Within DFT (r2SCAN), a Ga atom (bonded to 4 O; 2.78 Å from the defect) at interstitial H (charge -1; as a hydroxyl; nearest metals Ga at 2.6 Å, Ga at 2.6 Å, Ga at 2.7 Å, Ga at 2.8 Å and Ga at 2.8 Å) in a-In-Ga-O (cation ratio In:Ga = 1:5) (remark: not checked against measurements; a learned potential made the glass; metals trap two of the electrons, and in HSE06 such forms are almost never as stable as charge +1; includes a lasting rearrangement of the glass; without the cell's charged background, about 0.2 eV higher per unit of positive charge; with the core hole its sign may differ) is found to have an initial-state Ga 1s binding-energy shift (relative to its element's mean in the defect-free film) of -0.45 eV and an initial-state Ga 1s binding-energy shift (relative to the same atom without the defect) of 0.03 eV.

Within RPBE//rev-vdW-DF2, Ir(EtCp)(cod) adsorbed on Ir(111) precovered with 3.7 NH per nm² (1.61 nm² cell, cod: 1,5-cyclooctadiene) (remark: the same calculation in rev-vdW-DF2 missed its lab check on clean surfaces; the search may have missed a lower arrangement of the layer) is found to have an adsorption energy (negative if bound) of 0.35 eV.

Within r2SCAN with HSE06 band edges, tungsten on the aluminum site in YAl3N4 (Cm, No. 8) (chemically ordered alloy, 2a site, 4 N neighbors, mean bond length 1.96 Å) (remark: an unsure finite-size correction) is found to have a zero phonon line (electron capture at charge +3) of 1.89 eV, a relaxation energy (electron capture at charge +3) of 0.83 eV, a mean phonon energy (electron capture at charge +3) of 77 meV, a lower bound on the Huang Rhys factor (electron capture at charge +3) of 10.7, a classical barrier to nonradiative capture (electron capture at charge +3) of 0.34 eV and an emission width at 300 K (electron capture at charge +3) of 0.62 eV.

Within DFT (r2SCAN), gallium on the silicon site in beta-Si3N4 (lowest-energy configuration for each charge state) (remark: the supercell may bias an open shell's anisotropy; not checked against measurements) is found to have a lowest principal value of the elastic dipole (positive if it expands the crystal) (charge 0) of 7.6 eV, a middle principal value of the elastic dipole (positive if it expands the crystal) (charge 0) of 10.0 eV and a highest principal value of the elastic dipole (positive if it expands the crystal) (charge 0) of 13.8 eV.

a Si dangling bond (backed by three O) near the interface of SiO2 on Si(111) (4.8 Å into the amorphous SiO2 from interface 2) was studied in hybrid DFT (HSE06) (remark: one site in one model; shallow levels aren't counted), where its stable charge with the Fermi level at the VBM of Si equals 1 e and its stable charge with the Fermi level at the CBM of Si equals 0.00 e.

BCl3 adsorbed on the hydroxylated α-Al2O3 (0001) surface (15.3 bridging OH nm⁻²) (not dissociated, surface concentration 0.73E14 cm-2) was studied in r2SCAN+rVV10 (remark: a bond of the surface opens), where its net Bader charge on the adsorbate equals 0.01 e and its vacuum level shift on adsorption equals 1.22 eV.

La/Ta co-doped orthorhombic Pbcn Hf0.5Zr0.5O2 with 3.12% La and 3.12% Ta on the cation sites (cell and ions relaxed to zero stress, single Hf15Zr15LaTaO64 SQS cell) was studied in HSE06 on r2SCAN+rVV10 geometries (remark: not checked against measurements), where its highest filled level relative to the polar Pca21 phase's (aligned at the anions) equals -0.28 eV and its lowest empty level relative to the polar Pca21 phase's (aligned at the anions) equals 0.23 eV.

Within hybrid DFT (HSE06), gallium on the indium site in cubic In2O3 (charge +1, spin 1/2, on the In site with 6 O at a mean 2.18 Å, about C1 symmetry, nucleus: In with 6 O at 2.11 to 2.26 Å, 4.81 Å from the atom with the most spin) (remark: the isotropic part lacks core polarization) is found to have an isotropic ¹¹⁵In hyperfine coupling a of -41.3 MHz and an axial ¹¹⁵In hyperfine coupling b (A∥ = a + 2b) of 1.48 MHz.